Relaxed structures from a DFT study of interstitial La at the perfect screw dislocation in Si (Fd-3m)

They can include metastable forms and reference structures, such as a clean host or a free molecule. Learned potentials proposed many of the starting structures, and made any amorphous part.

The defect in the dipole's cell (LaSi576, net moment 1 μB), relaxed in r2SCAN:
577
Lattice="20.3435 -18.8596 1.9249 19.8426 18.8596 -1.9245 0 0 15.3992" pbc="T T T"
Si 28.891 9.814 -0.955
Si 13.284 8.964 -0.696
Si 26.655 9.079 -0.732
Si 13.279 6.609 -0.63
Si 15.502 9.773 -0.553
Si 24.41 13.015 -0.576
Si 17.758 5.876 -0.465
Si 24.431 5.927 -0.536
Si 19.974 6.687 -0.454
Si 19.97 9.042 -0.496
Si 22.19 9.849 -0.538
Si 15.503 12.131 -0.52
Si 22.188 12.207 -0.485
Si 17.721 12.936 -0.444
Si 17.784 3.523 -0.325
Si 17.701 15.29 -0.313
Si 19.913 16.106 -0.29
Si 13.568 -0.459 0.046
Si 15.731 0.358 -0.034
Si 32.527 0.353 0.032
Si 39.06 0.386 0.004
Si 19.851 18.457 -0.045
Si 26.702 -0.387 0.056
Si 5.601 0.44 0.082
Si 24.647 -3.509 0.407
Si 13.506 -2.817 0.359
Si 5.49 2.783 0.359
Si 34.548 3.484 0.403
Si 11.321 -3.705 0.643
Si 26.873 -2.713 0.562
Si 32.334 2.675 0.559
Si 7.721 3.504 0.609
Si 11.309 -6.024 0.718
Si 28.828 0.51 0.706
Si 7.714 5.878 0.705
Si 29.159 -6.673 0.847
Si 30.015 6.674 0.851
Si 30.023 9.033 0.922
Si 9.056 -6.686 1.044
Si 9.93 9.007 0.971
Si 9.928 6.645 1.05
Si 31.388 -5.94 1.197
Si 27.754 6.044 1.192
Si 12.17 9.738 1.197
Si 25.538 9.863 1.235
Si 31.371 -3.579 1.274
Si 12.203 2.672 1.347
Si 14.41 5.835 1.338
Si 25.543 12.224 1.298
Si 6.766 -2.666 1.378
Si 27.706 3.734 1.356
Si 16.629 6.645 1.435
Si 23.312 6.713 1.398
Si 16.625 9.001 1.386
Si 23.313 9.07 1.369
Si 18.845 9.807 1.429
Si 14.389 12.905 1.4
Si 4.546 -3.483 1.499
Si 33.592 -2.802 1.542
Si 25.537 2.804 1.545
Si 14.424 3.479 1.486
Si 21.093 5.908 1.477
Si 18.84 12.162 1.472
Si 21.057 12.97 1.463
Si 10.287 -0.554 1.602
Si 18.904 2.736 1.632
Si 21.113 3.553 1.61
Si 21.032 15.323 1.604
Si 33.601 -0.457 1.911
Si 16.77 -0.436 1.949
Si 23.326 -0.384 1.916
Si 12.405 0.349 1.881
Si 2.199 0.416 1.906
Si 18.972 0.386 1.896
Si 25.489 0.447 1.851
Si 6.682 -0.342 2.027
Si 35.788 0.359 1.957
Si 19.162 -16.122 2.18
Si 21.373 -15.306 2.202
Si 21.278 -3.541 2.211
Si 16.832 -2.788 2.184
Si 21.353 -12.952 2.333
Si 19.094 -6.701 2.339
Si 14.621 -3.593 2.289
Si 23.488 -2.725 2.262
Si 35.68 2.705 2.275
Si 4.365 3.572 2.285
Si 16.894 -12.215 2.375
Si 23.571 -12.15 2.409
Si 16.883 -9.859 2.424
Si 23.571 -9.792 2.443
Si 19.105 -9.057 2.382
Si 14.635 -5.948 2.42
Si 21.312 -5.895 2.351
Si 14.672 -13.017 2.47
Si 25.797 -6.631 2.518
Si 10.157 -2.777 2.511
Si 12.417 -9.092 2.623
Si 25.791 -8.987 2.58
Si 12.42 -6.744 2.63
Si 28.046 -3.499 2.594
Si 31.158 3.508 2.583
Si 28.035 -5.868 2.71
Si 8.816 2.862 2.655
Si 31.154 5.868 2.707
Si 8.715 0.557 2.932
Si 28.891 9.834 2.901
Si 7.935 -5.866 3.035
Si 11.062 5.84 3.042
Si 32.525 -6.777 3.116
Si 28.716 0.637 3.08
Si 26.65 9.109 3.145
Si 7.949 -3.498 3.155
Si 30.257 -2.761 3.185
Si 28.906 2.946 3.178
Si 11.063 3.476 3.182
Si 13.291 6.611 3.226
Si 26.633 6.764 3.16
Si 13.292 8.964 3.158
Si 24.42 5.949 3.324
Si 15.508 9.773 3.299
Si 22.187 9.843 3.309
Si 15.508 12.129 3.332
Si 24.407 13.003 3.265
Si 17.75 5.87 3.384
Si 19.968 6.681 3.393
Si 19.966 9.037 3.353
Si 22.186 12.2 3.362
Si 17.725 12.935 3.408
Si 34.719 -3.599 3.454
Si 3.398 -2.717 3.482
Si 15.559 2.696 3.471
Si 17.773 3.514 3.521
Si 24.42 3.596 3.458
Si 17.705 15.29 3.541
Si 36.933 -2.789 3.558
Si 22.217 2.775 3.559
Si 19.915 16.106 3.565
Si 3.248 -0.378 3.819
Si 20.077 -0.405 3.846
Si 36.928 -0.437 3.823
Si 26.682 -0.346 3.765
Si 15.6 0.354 3.826
Si 22.256 0.424 3.815
Si 19.867 18.455 3.841
Si 13.378 -0.463 3.929
Si 5.413 0.434 3.897
Si 32.517 0.367 3.884
Si 39.12 0.384 3.856
Si 22.499 -16.094 4.101
Si 18.048 -15.341 4.143
Si 17.949 -3.573 4.125
Si 20.157 -2.756 4.104
Si 24.633 -3.493 4.248
Si 13.494 -2.807 4.208
Si 30.402 -0.558 4.155
Si 5.477 2.791 4.21
Si 18.018 -12.986 4.279
Si 24.692 -12.935 4.336
Si 20.237 -12.179 4.269
Si 20.227 -9.823 4.309
Si 15.759 -6.728 4.333
Si 22.441 -6.662 4.301
Si 17.976 -5.927 4.257
Si 34.537 3.492 4.255
Si 13.546 -12.236 4.438
Si 15.763 -9.083 4.365
Si 22.449 -9.02 4.353
Si 24.663 -5.855 4.398
Si 26.852 -2.675 4.371
Si 32.315 2.69 4.4
Si 26.915 -12.156 4.508
Si 13.544 -9.885 4.502
Si 26.916 -9.801 4.521
Si 11.262 -3.528 4.458
Si 7.661 3.679 4.495
Si 11.269 -5.901 4.555
Si 7.673 5.997 4.57
Si 29.154 -6.697 4.693
Si 30.012 6.67 4.693
Si 29.146 -9.054 4.767
Si 9.935 9.012 4.82
Si 30.02 9.029 4.768
Si 9.052 -6.663 4.903
Si 9.926 6.657 4.894
Si 31.406 -6.027 5.008
Si 27.773 5.965 5.04
Si 12.172 9.742 5.049
Si 31.409 -3.701 5.062
Si 27.754 3.618 5.143
Si 25.522 9.888 5.095
Si 6.775 -2.697 5.2
Si 12.214 2.644 5.227
Si 14.409 5.825 5.196
Si 16.627 8.997 5.239
Si 23.304 9.079 5.223
Si 25.528 12.238 5.159
Si 14.389 12.908 5.248
Si 4.552 -3.501 5.339
Si 14.433 3.464 5.347
Si 21.084 5.915 5.329
Si 16.629 6.639 5.29
Si 23.298 6.725 5.252
Si 18.848 9.806 5.281
Si 18.845 12.162 5.325
Si 21.064 12.972 5.314
Si 33.596 -2.811 5.379
Si 25.547 2.809 5.377
Si 8.694 0.528 5.453
Si 18.892 2.739 5.481
Si 21.098 3.561 5.461
Si 21.043 15.328 5.454
Si 25.569 0.457 5.644
Si 33.661 -0.452 5.722
Si 6.575 -0.374 5.733
Si 18.953 0.387 5.723
Si 16.769 -0.438 5.754
Si 23.379 -0.374 5.754
Si 2.221 0.415 5.811
Si 35.834 0.358 5.78
Si 12.302 0.319 5.878
Si 19.179 -16.125 6.03
Si 16.826 -2.787 6.027
Si 21.387 -15.314 6.051
Si 14.617 -3.597 6.136
Si 21.28 -3.535 6.062
Si 23.49 -2.716 6.111
Si 35.687 2.699 6.11
Si 4.365 3.571 6.142
Si 21.361 -12.959 6.183
Si 16.891 -12.211 6.227
Si 19.104 -9.053 6.234
Si 19.095 -6.698 6.193
Si 21.313 -5.891 6.202
Si 14.67 -13.012 6.326
Si 23.579 -12.158 6.26
Si 16.883 -9.855 6.276
Si 23.57 -9.803 6.291
Si 14.636 -5.95 6.262
Si 12.411 -9.086 6.445
Si 25.796 -9.024 6.423
Si 12.412 -6.73 6.433
Si 25.788 -6.663 6.358
Si 28.005 -3.522 6.399
Si 8.824 2.75 6.363
Si 31.129 3.49 6.428
Si 28.014 -5.886 6.545
Si 10.167 -2.885 6.505
Si 30.376 -0.597 6.64
Si 31.138 5.858 6.551
Si 28.888 9.824 6.747
Si 10.269 -0.58 6.783
Si 7.918 -5.86 6.896
Si 30.253 -2.908 6.908
Si 11.044 5.841 6.887
Si 32.527 -6.775 6.97
Si 7.919 -3.496 7.035
Si 28.889 2.836 7.02
Si 11.032 3.474 7.005
Si 26.632 6.759 6.973
Si 13.284 8.965 7.012
Si 26.648 9.1 6.978
Si 13.279 6.609 7.075
Si 15.503 9.773 7.148
Si 24.41 13.016 7.13
Si 17.759 5.877 7.24
Si 24.419 5.951 7.166
Si 19.969 9.043 7.209
Si 22.189 9.851 7.167
Si 15.503 12.131 7.182
Si 22.188 12.208 7.219
Si 34.718 -3.595 7.3
Si 3.417 -2.719 7.327
Si 15.578 2.701 7.334
Si 24.419 3.599 7.287
Si 19.974 6.688 7.251
Si 17.722 12.934 7.257
Si 36.93 -2.789 7.408
Si 22.215 2.777 7.401
Si 17.786 3.523 7.381
Si 17.702 15.289 7.39
Si 19.913 16.105 7.411
Si 26.591 -0.4 7.611
Si 32.387 0.31 7.604
Si 22.236 0.424 7.632
Si 13.571 -0.457 7.749
Si 3.383 -0.377 7.687
Si 20.046 -0.405 7.684
Si 36.904 -0.439 7.677
Si 15.734 0.361 7.672
Si 39.085 0.386 7.706
Si 28.683 0.586 7.716
Si 19.853 18.456 7.663
Si 5.606 0.439 7.785
Si 22.498 -16.093 7.964
Si 18.052 -15.34 7.986
Si 17.943 -3.568 7.974
Si 20.152 -2.754 7.952
Si 18.02 -12.987 8.125
Si 20.237 -12.182 8.114
Si 22.438 -6.669 8.149
Si 17.969 -5.924 8.108
Si 24.629 -3.515 8.087
Si 13.508 -2.815 8.061
Si 5.491 2.783 8.061
Si 34.529 3.466 8.086
Si 24.694 -12.935 8.197
Si 20.227 -9.827 8.157
Si 15.757 -9.083 8.216
Si 22.448 -9.025 8.2
Si 15.75 -6.727 8.185
Si 24.66 -5.872 8.241
Si 26.845 -2.709 8.217
Si 32.309 2.642 8.203
Si 13.529 -12.228 8.287
Si 13.528 -9.865 8.348
Si 11.322 -3.703 8.345
Si 7.722 3.506 8.31
Si 26.909 -12.138 8.406
Si 26.911 -9.79 8.397
Si 11.31 -6.021 8.419
Si 7.715 5.88 8.406
Si 29.151 -6.693 8.532
Si 30.014 6.674 8.54
Si 29.147 -9.052 8.616
Si 30.022 9.033 8.62
Si 9.056 -6.679 8.746
Si 9.929 9.012 8.673
Si 31.391 -5.985 8.84
Si 9.929 6.649 8.751
Si 31.396 -3.645 8.88
Si 27.732 3.693 8.928
Si 27.761 6.016 8.869
Si 12.162 9.762 8.897
Si 25.538 9.866 8.948
Si 12.204 2.674 9.049
Si 14.408 5.841 9.045
Si 25.543 12.226 9.007
Si 6.766 -2.666 9.081
Si 16.628 6.647 9.139
Si 23.311 6.719 9.106
Si 16.623 9.003 9.09
Si 23.312 9.075 9.076
Si 18.843 9.809 9.133
Si 14.38 12.915 9.096
Si 4.546 -3.483 9.204
Si 33.586 -2.81 9.221
Si 25.544 2.819 9.204
Si 14.423 3.483 9.191
Si 21.095 5.911 9.184
Si 18.837 12.164 9.177
Si 21.055 12.971 9.167
Si 10.288 -0.552 9.304
Si 18.909 2.737 9.34
Si 21.118 3.556 9.319
Si 21.029 15.324 9.307
Si 25.442 0.461 9.429
Si 33.527 -0.456 9.519
Si 23.298 -0.388 9.595
Si 35.743 0.347 9.601
Si 2.201 0.416 9.611
Si 12.406 0.351 9.583
Si 18.975 0.387 9.609
Si 16.774 -0.435 9.658
Si 6.683 -0.341 9.731
Si 19.166 -16.124 9.882
Si 21.376 -15.307 9.904
Si 21.279 -3.543 9.909
Si 16.834 -2.788 9.888
Si 21.353 -12.954 10.034
Si 19.093 -6.704 10.039
Si 14.622 -3.593 9.991
Si 23.49 -2.726 9.953
Si 35.66 2.691 9.96
Si 4.366 3.573 9.987
Si 16.886 -12.223 10.072
Si 23.57 -12.154 10.11
Si 16.88 -9.865 10.123
Si 23.568 -9.798 10.142
Si 19.102 -9.06 10.082
Si 14.636 -5.948 10.121
Si 21.312 -5.897 10.051
Si 28.828 0.517 10.092
Si 14.662 -13.03 10.161
Si 25.789 -6.646 10.21
Si 28.024 -3.534 10.239
Si 10.158 -2.775 10.212
Si 31.166 3.48 10.235
Si 12.416 -9.092 10.322
Si 25.787 -8.997 10.278
Si 12.42 -6.744 10.33
Si 28.023 -5.891 10.394
Si 8.816 2.864 10.356
Si 31.153 5.847 10.386
Si 8.715 0.559 10.635
Si 28.895 9.828 10.601
Si 7.936 -5.865 10.739
Si 28.925 2.833 10.726
Si 11.06 5.846 10.743
Si 32.508 -6.744 10.815
Si 30.265 -2.913 10.757
Si 26.652 6.727 10.847
Si 26.661 9.085 10.846
Si 7.949 -3.497 10.858
Si 11.062 3.48 10.883
Si 13.284 6.629 10.928
Si 13.28 8.989 10.864
Si 24.433 5.939 11.025
Si 15.503 9.782 10.998
Si 22.186 9.844 11.014
Si 15.497 12.139 11.032
Si 24.406 13.005 10.969
Si 34.707 -3.588 11.149
Si 24.453 3.584 11.145
Si 17.751 5.87 11.086
Si 19.969 6.682 11.097
Si 19.966 9.038 11.056
Si 22.185 12.2 11.065
Si 17.716 12.942 11.108
Si 3.396 -2.716 11.185
Si 30.418 -0.684 11.228
Si 26.674 -0.409 11.235
Si 15.561 2.695 11.173
Si 17.775 3.514 11.225
Si 17.693 15.298 11.241
Si 36.921 -2.784 11.254
Si 22.242 2.772 11.262
Si 19.905 16.109 11.265
Si 3.247 -0.377 11.524
Si 36.876 -0.432 11.499
Si 32.469 0.334 11.524
Si 15.601 0.353 11.531
Si 22.288 0.422 11.522
Si 39.083 0.383 11.546
Si 19.842 18.459 11.534
Si 13.378 -0.464 11.632
Si 20.099 -0.405 11.557
Si 5.412 0.435 11.6
Si 22.5 -16.094 11.803
Si 18.033 -15.348 11.839
Si 17.955 -3.574 11.827
Si 20.166 -2.757 11.806
Si 24.647 -3.491 11.938
Si 13.493 -2.808 11.909
Si 5.478 2.793 11.911
Si 18.011 -12.992 11.976
Si 24.693 -12.933 12.037
Si 20.232 -12.182 11.968
Si 20.226 -9.825 12.009
Si 15.759 -6.731 12.033
Si 22.446 -6.66 12
Si 17.978 -5.929 11.958
Si 26.883 -2.688 12.045
Si 34.516 3.469 11.95
Si 13.543 -12.248 12.132
Si 15.761 -9.089 12.064
Si 22.45 -9.02 12.052
Si 24.673 -5.856 12.096
Si 32.285 2.657 12.074
Si 26.916 -12.152 12.209
Si 13.542 -9.893 12.199
Si 26.917 -9.796 12.221
Si 11.262 -3.53 12.159
Si 7.662 3.682 12.196
Si 11.27 -5.904 12.255
Si 7.674 6.001 12.271
Si 29.154 -6.683 12.392
Si 30.038 6.652 12.384
Si 29.146 -9.043 12.468
Si 9.933 9.024 12.522
Si 30.025 9.017 12.466
Si 9.053 -6.668 12.604
Si 9.925 6.666 12.595
Si 31.393 -5.977 12.719
Si 27.812 5.929 12.728
Si 31.383 -3.638 12.766
Si 12.161 9.777 12.758
Si 25.527 9.876 12.789
Si 6.774 -2.697 12.901
Si 12.212 2.644 12.925
Si 27.809 3.566 12.867
Si 14.407 5.828 12.891
Si 16.623 9.001 12.936
Si 23.309 9.07 12.923
Si 25.531 12.229 12.856
Si 4.551 -3.499 13.041
Si 14.43 3.466 13.043
Si 21.091 5.909 13.029
Si 16.626 6.642 12.987
Si 23.308 6.713 12.953
Si 18.844 9.809 12.979
Si 18.841 12.166 13.021
Si 14.381 12.918 12.952
Si 21.061 12.975 13.013
Si 33.584 -2.803 13.079
La 28.679 0.636 13.098
Si 25.577 2.787 13.074
Si 8.693 0.529 13.153
Si 18.903 2.736 13.181
Si 21.113 3.555 13.16
Si 21.039 15.331 13.151
Si 25.636 0.424 13.314
Si 6.575 -0.373 13.434
Si 33.59 -0.449 13.418
Si 18.965 0.385 13.427
Si 16.778 -0.44 13.454
Si 23.427 -0.399 13.463
Si 2.203 0.416 13.508
Si 35.781 0.352 13.469
Si 12.299 0.319 13.576
Si 19.168 -16.126 13.727
Si 21.38 -15.314 13.749
Si 16.828 -2.789 13.726
Si 14.618 -3.599 13.835
Si 21.292 -3.538 13.763
Si 23.515 -2.736 13.818
Si 35.672 2.695 13.811
Si 4.362 3.573 13.841
Si 21.359 -12.958 13.881
Si 16.883 -12.221 13.925
Si 19.102 -9.057 13.934
Si 19.097 -6.7 13.893
Si 21.318 -5.893 13.903
Si 14.659 -13.029 14.022
Si 23.579 -12.155 13.959
Si 16.88 -9.862 13.975
Si 23.574 -9.797 13.991
Si 14.636 -5.953 13.961
Si 12.413 -9.093 14.144
Si 25.802 -9.014 14.124
Si 12.412 -6.735 14.132
Si 25.8 -6.649 14.062
Si 28.026 -3.489 14.124
Si 8.824 2.751 14.062
Si 10.166 -2.887 14.204
Si 31.151 3.469 14.155
Si 28.028 -5.864 14.25
Si 31.14 5.847 14.26
Si 10.267 -0.582 14.481
Si 7.919 -5.864 14.594
Si 11.043 5.842 14.584
Si 32.504 -6.728 14.692
Si 7.918 -3.499 14.734
Si 30.266 -2.86 14.668
Si 11.031 3.475 14.704
Si 26.645 6.728 14.665
Si 28.94 2.872 14.95
Si 34.704 -3.587 15.004
Si 3.414 -2.716 15.025
Si 30.494 -0.582 14.979
Si 15.578 2.699 15.026
Si 24.445 3.571 14.998
Si 36.917 -2.783 15.111
Si 22.23 2.768 15.099
Si 22.276 0.417 15.341
Si 3.376 -0.374 15.381
Si 20.071 -0.407 15.381
Si 36.868 -0.433 15.376
Si 22.494 -16.091 15.662
Si 18.041 -15.343 15.684
Si 17.946 -3.569 15.672
Si 20.158 -2.757 15.65
Si 18.016 -12.989 15.824
Si 20.235 -12.182 15.813
Si 17.97 -5.925 15.807
Si 24.695 -12.932 15.896
Si 20.228 -9.827 15.856
Si 15.756 -9.087 15.915
Si 22.45 -9.023 15.9
Si 15.75 -6.729 15.883
Si 22.444 -6.666 15.852
Si 24.668 -5.867 15.946
Si 13.533 -12.237 15.989
Si 13.527 -9.87 16.049
Si 26.91 -12.132 16.106
Si 26.915 -9.781 16.099
Si 29.15 -9.037 16.32
